Computed values

Calculations on HgAg4Ge2S7 (space group No. 9) with HSE06 + SOC yield an undoped electrical conductivity over relaxation time at 900 K of 0.00034 ×10¹⁸ per Ω m s.